{"compound": "a-InGaZnO₄ (cooling rate 270 K/ps)", "system": "O atom (bonded to 1 In, 1 Ga and 2 Zn; 3.96 Å from the defect) at interstitial H (charge +1; as a hydroxyl; nearest metals Ga at 2.3 Å, In at 2.5 Å, Ga at 2.5 Å, Zn at 2.6 Å and Ga at 2.7 Å)", "method": "LAK on r²SCAN geometries", "remark": "such values missed their lab check; a learned potential made the glass", "nuclear quadrupole coupling constant C_Q of ¹⁷O [MHz]": 1.34}
{"compound": "Ba-doped polar orthorhombic Hf₀.₅Zr₀.₅O₂ (Pca2₁) with Ba on 3.12% of cation sites and charge-compensating vacancies on 1.56% of O sites", "system": "(001) film, biaxial strain ε = +3%, one quasi-random cation arrangement in a Zr₁₆Hf₁₅BaO₆₃ cell", "method": "PBEsol", "remark": "not checked against measurements", "a-axis length [angstrom]": 5.420, "lattice parameter b [angstrom]": 5.188, "c lattice parameter [angstrom]": 5.003}
{"compound": "amorphous mixed oxide of indium, gallium and zinc in the atomic proportions 2:1:2", "system": "O atom (bonded to 3 In; 3.06 Å from the defect) at an O vacancy (charge 0; the missing O was bonded to 3 In and 1 Ga; nearest metals Ga at 1.6 Å, In at 1.9 Å, In at 2.4 Å, In at 2.4 Å and Ga at 3.5 Å)", "method": "r2SCAN", "remark": "not checked against measurements; a learned potential made the glass; with the core hole its sign may differ", "initial-state ΔBE(O 1s) vs. the O mean in the defect-free film [eV]": -0.24, "initial-state O 1s core-level shift (CLS) from the same atom's binding energy in the pristine structure [eV]": 0.23}
{"compound": "gaseous RhF", "system": "name: rhodium monofluoride", "method": "r²SCAN-D4//ωB97X-D3(BJ)", "remark": "not checked against measurements; an electronic state is unsure; a ground state's spin is unsure", "adiabatic electron affinity [eV]": 1.43}
{"compound": "loss of one H atom from adsorbed CH₃C(C)C(CH₃)CHO to the Ru(101̄5) surface, leaving CH₃C(C)C(CH₃)CO* and H*", "method": "RPBE//rev-vdW-DF2", "remark": "not checked against measurements", "reaction energy for separately adsorbed reactants and products [eV]": -0.32}
{"compound": "free-standing ZrO₂ slab (parent phase: monoclinic P21/c, orientation: (001), cation layers: 4)", "system": "pristine surfaces, 2D lattice optimized, areas of the initial as-cut cell", "method": "r²SCAN+rVV10", "remark": "not checked against measurements; the film left that phase as it relaxed, and what it became depends on the search", "average bond length of 2-fold coordinated surface O [angstrom]": 1.98, "average net atomic charge (Bader) of surface oxygen with 2 cation neighbors [e]": -1.24, "average bond length of 4-fold coordinated surface O [angstrom]": 2.23, "average net atomic charge (Bader) of surface oxygen with 4 cation neighbors [e]": -1.38}
{"compound": "diamond-cubic germanium", "system": "Y on a lattice site, at the measured lattice, charge -1, atom: Ge with 3 Ge at 2.44 to 2.46 Å and 1 Y at 2.81 Å, 2.8 Å from the defect", "method": "r2SCAN", "net Bader charge on Ge in the ground state [e]": -0.33, "Δq_Bader(Ge) relative to the pristine bulk [e]": -0.33}
{"compound": "surface step Al(acac)Cl₂(ads) → Al(acac)Cl(ads) + Cl(ads) on Al₃Sc(111) (Al/Sc termination)", "system": "acac: acetylacetonate", "method": "rev-vdW-DF2", "remark": "this method puts whole depositions too far uphill", "reaction energy for separately adsorbed reactants and products [eV]": 0.20}
{"compound": "Ir/Rh(111) surface alloy with 0.25 ML Ir in the top layer", "method": "PBEsol", "remark": "the added element's arrangement is assumed", "d-band center of surface-layer Ir relative to the Fermi level [eV]": -2.11, "d-band center of surface-layer Rh relative to the Fermi level [eV]": -1.92}
{"compound": "zincblende GeSi", "system": "Hf incorporated on the Si sublattice", "method": "DD-RSH-CAM", "dNN(Hf–Ge) at q = +1 [angstrom]": 2.62, "Hf off-site displacement, q = +1 [angstrom]": 2.02, "dNN(Hf–Ge) at q = 0 [angstrom]": 2.55, "Hf off-site displacement, q = 0 [angstrom]": 0.99}
{"compound": "the gas-phase dissociative ionization e⁻ + TaBr4 → TaBr3 + Br⁺ + 2 e⁻", "method": "r²SCAN-D4//ωB97X-D3(BJ)", "remark": "not checked against measurements; a ground state's spin is unsure", "reaction threshold energy from thermochemistry at 0 K [eV]": 15.73}
{"compound": "substitutional La_Hf defect at the (010) 180° domain wall of Pca2_1 Hf₀.₅Zr₀.₅O₂", "system": "tetragonal pattern preserved, polar layers aligned, layered cation ordering alternating along c, charge state -1, defect at (0, 0, 0) in the nonpolar parent cell, one defect per 53 Å² of wall area, wall motion with O remaining inside its cation tetrahedron", "method": "r²SCAN on r²SCAN+rVV10 geometries", "remark": "not checked against measurements; the wall slides freely from some places; a well on the path isn't counted; uncorrected for its images' field, which can attract the wall", "maximum cumulative energy rise as the domain wall passes the defect, easier direction [eV]": 0.335, "highest overall energy barrier for domain-wall motion past the defect in the harder direction [eV]": 0.500}
{"compound": "Cu2O(100) with 5.6 bridging OH per nm² (a model of copper's native oxide)", "system": "reaction O-H* + AlMe3 → O-AlMe2* + CH4 (AlMe3 = trimethylaluminium), 1.43 nm² cell", "method": "rev-vdW-DF2//r²SCAN+rVV10", "remark": "r2SCAN+rVV10 missed its lab check on barriers", "ΔE‡ (from the adsorbed state) [eV]": 0.45, "TS energy relative to separated reactants [eV]": -0.70}
{"compound": "V2N", "space_group": "P-31m", "system": "Cu migration by the vacancy mechanism, on V's site, paired with a vacancy of V, rich limits set by the pure elements or spontaneous vacancies, ignoring other compounds", "method": "r2SCAN", "remark": "this method missed its lab check; diffusion in real samples may be far faster", "activation energy for diffusion including vacancy formation in the vanadium-rich limit [eV]": 5.19, "activation energy for diffusion including vacancy formation in the nitrogen-rich limit [eV]": 3.55}
{"compound": "C vacancy near the interface of SiO2 on 4H-SiC(11-20)", "system": "4H-SiC region, 6.8 Å from interface no. 2, 4 Si in the site's first coordination shell", "method": "HISS", "remark": "one site in one model; the same calculation in HSE06 missed its lab check", "thermodynamic charge-state transition energy (+2/+1) measured from the valence band top of 4H-SiC [eV]": 1.92, "thermodynamic charge-state transition energy (+1/0) measured from the valence band top of 4H-SiC [eV]": 1.99, "thermodynamic charge-state transition energy (0/-2) measured from the valence band top of 4H-SiC [eV]": 3.15}
{"compound": "amorphous SiO₂ with 4.1 OH/nm²", "system": "band of the antisymmetric C-H stretch of CH2 bonded to C and N (mixed with the symmetric C-H stretch of CH3 bonded to C; 2 modes per cell) at the reacting site after the step O-H* + O-Hf(NEtMe)3* → (O)2Hf(NEtMe)2* + HNEtMe (earlier: Hf(NEtMe)4 binds at O-H and loses NEtMe as HNEtMe), A_cell = 1.5 nm²", "method": "PBEsol", "remark": "not checked against measurements; one small patch, and a learned potential made the glass; the product may have lower forms; rough, from few k-points", "integrated IR absorption intensity per cell, summed over both in-plane polarisations [km/mol]": 16}
{"compound": "gaseous NiF(OH)", "system": "name: fluoro(hydroxo)nickel", "method": "r²SCAN-D4//ωB97X-D3(BJ)", "remark": "not checked against measurements", "vertical ionization potential [eV]": 10.72, "adiabatic ionization energy (AIE) [eV]": 10.56, "EA_vert [eV]": 1.61, "adiabatic electron affinity [eV]": 1.77, "E(neutral) − E(anion) at the anion's equilibrium geometry [eV]": 2.04}
{"compound": "unmodified copper (100)", "system": "ordered monolayer of the carboxylic acid C12H24O2 (R-COOH → RCOO* + ½ H2, R = undecyl), grafting density 3.94 molecules/nm², 1 per simulation cell", "method": "optB88-vdW on rev-vdW-DF2 geometries", "remark": "not checked against measurements; noisy by about 0.05 eV", "φ (uncoated substrate) [eV]": 4.84}
{"compound": "atomic F adsorbed on bare Mo(110)", "system": "coverage 0.89 per nm²", "method": "RPA@PBEsol//r²SCAN+rVV10", "remark": "not checked against measurements", "adsorption energy, defined as E(adsorbate/surface) − E(surface) − E(free adsorbate) [eV]": -4.41}
{"compound": "gas-phase reaction Cr(PF3)4 → Cr(PF3)3 + PF3", "method": "a collision-limit estimate on ωB97M(2)//PBE0-D3(BJ)", "remark": "not checked against measurements; far from the other functionals; a ground state's spin is unsure", "upper bound on log10(k∞/s⁻¹) at 200 °C": -4.4, "upper bound on log10(k∞/s⁻¹) at 300 °C": 0.1, "upper bound on log10(k∞/s⁻¹) at 400 °C": 3.3}
{"compound": "Σ11 (113)[1-10] symmetric tilt grain boundary in CsCl-type NiAl", "method": "RPBE", "remark": "not checked against measurements", "interfacial energy of the grain boundary [J m-2]": 0.952}
{"compound": "isolated Ir adatom at an Cu-alloyed B-type step edge on Ir(111) (Cu in alternate edge sites)", "method": "r²SCAN+rVV10", "remark": "this method missed its lab check on metal adatoms; the program warned about an electronic state; the added element's arrangement is assumed; one such structure, met by chance", "adsorption energy of the atom from vacuum, after it has incorporated into or reconstructed the surface [eV]": -7.526}
{"compound": "4H-SiC(112̄0) surface with all other sites capped by H", "system": "band of the antisymmetric deformation of SiH3 bonded to C (the lower in wavenumber of 2 such; one mode per cell) at the reacting site after the step SiH4(g) → SiH3* + H* (at two bonded surface atoms (bare Si and bare C)), A_cell = 1.1 nm²", "method": "rev-vdW-DF2", "remark": "the product may have lower forms", "harmonic frequency ω [1/cm]": 918}
{"compound": "gaseous ZnEt2⁺", "system": "doublet, cation of: diethylzinc (DEZ)", "method": "ωB97X-D3(BJ)", "distance from central Zn to ligand C [angstrom]": 2.063, "carbon–zinc–carbon angle [°]": 179}
{"compound": "GaN(10-10), with one OH on each top Ga and one H on each top N", "system": "etch step *Ga + *OH + HF(g) + H2O(g) → *Ga-F + H2O(g) + H2O(g) (HF turning OH into H2O, with H2O as the proton's relay), 0.99 nm² cell", "method": "HSE06-D3(BJ)//r²SCAN+rVV10", "remark": "not checked against measurements", "intrinsic activation barrier (referenced to the adsorbed reactants) [eV]": 0.35, "barrier height relative to the separated reactants [eV]": -0.89, "reverse barrier from the adsorbed products [eV]": 0.27, "overall Ea (max. rise from any state to a later one, incl. desorption) [eV]": 1.04}
{"compound": "the product complex of the gas-phase protolysis MoCp(CO)2(NO) + HCl → MoCl(CO)2(NO) + CpH", "system": "singlet", "method": "r²SCAN-D4//ωB97X-D3(BJ)", "remark": "not checked against measurements", "enthalpy relative to the separated reactants at 298 K [kJ mol⁻¹]": 9.1}
{"compound": "aqueous cleavage of the Si-N bond of Si(NHSiH3)2F-NHSiH3 (a cluster model of silicon nitride) by water (helped by NH4⁺)", "system": "associative pathway, 3 additional explicit waters, etchant concentration 1 mol/L", "method": "r²SCAN-D4/SMD//B3LYP-D4", "remark": "this method missed its lab check", "complexation free energy at 25 °C (reactant complex minus separated reactants) [kJ mol⁻¹]": 27.4, "ΔG_TS1 relative to the sum of the isolated reactants (Si–O bond making, T = 25 °C) [kJ mol⁻¹]": 52.7, "G_rel of the 1st intermediate (adduct, T = 25 °C, referenced to separated reactants) [kJ mol⁻¹]": 39.5, "free energy of intermediate 2 (an adduct) with respect to the isolated reactants at 25 °C [kJ mol⁻¹]": 61.7, "G_rel of the 3rd intermediate (adduct, T = 25 °C, zero at isolated reactants) [kJ mol⁻¹]": 62.9, "Gibbs free energy change from the separated reactants to the fourth intermediate (an adduct) at 25 °C [kJ mol⁻¹]": 12.3}
{"compound": "freestanding rutile-type SnO₂ (P42/mnm) nanosheet with (100) faces and a thickness of 6 cation layers", "system": "2×1 slab, coverage of 1 NH₃ per 30 Å² on each face", "method": "r²SCAN on r²SCAN+rVV10 geometries", "remark": "not checked against measurements", "surface energy σ (mean of both faces, relative to the crystal and free NH3 at 0 K) [J m-2]": 0.6, "0 K formation energy E_f relative to bulk rutile (P42/mnm) and NH₃(g) [meV per cation]": 180.8, "E_ads per NH₃ on the clean slab (negative if exothermic) [eV]": -1.671}
{"compound": "MoCl₂ + NH₂ dissociation channel of the isolated MoCl₂(NH₂) molecule", "method": "r²SCAN-D4//ωB97X-D3(BJ)", "remark": "not checked against measurements", "dissociation energy at 0 K [eV]": 3.58}
{"compound": "Si–Cl bond-breaking reaction of SiCl(OH)₂-Cl with water in the aqueous phase", "system": "associative reaction in pure water with 3 more waters included explicitly", "method": "ωB97M-V/SMD//B3LYP-D4", "remark": "this method missed its lab check; a structure keeps a stray imaginary mode", "Gibbs free energy ΔG at 25 °C of the second transition state, in which the Si–Cl bond breaks and H is transferred, referenced to infinitely separated reactants [kJ mol⁻¹]": 21.1}
{"compound": "zero-bias MIM junction of FE Hf₀.₅Zr₀.₅O₂(111) (Pca2_1) with Ru(0001) on both sides", "system": "6 cation planes thick, ordered alloy, hcp Ru strained to fit the film, abrupt single-domain model, polarization counted from cubic fluorite, with 1/2 O removed for each outermost cation at its top interface, polarized toward the top interface", "method": "LDA on r²SCAN+rVV10 geometries", "remark": "not checked against measurements; includes any change in the interface's reconstruction", "relative formation energy ΔEf (stoichiometric interface as zero, O₂ reservoir at 0 K, uncorrected) [eV per O removed]": 3.95}
{"compound": "amorphous indium gallium oxide with an atomic In:Ga ratio of 1:1", "system": "Ga atom (bonded to 4 O; 3.60 Å from the defect) at an O vacancy holding two H (charge +2; as one H on metal and a hydroxyl; the missing O was bonded to 2 In and 1 Ga; nearest metals Ga at 1.9 Å, In at 2.3 Å, In at 2.3 Å, Ga at 3.6 Å and In at 3.7 Å)", "method": "r2SCAN", "remark": "not checked against measurements; a learned potential made the glass; without the cell's charged background, about 0.2 eV higher per unit of positive charge; with the core hole its sign may differ", "initial-state ΔBE(Ga 1s) vs. the Ga mean in the defect-free film [eV]": -0.03, "initial-state Ga 1s core-level shift (CLS) from the same atom's binding energy in the pristine structure [eV]": 0.21}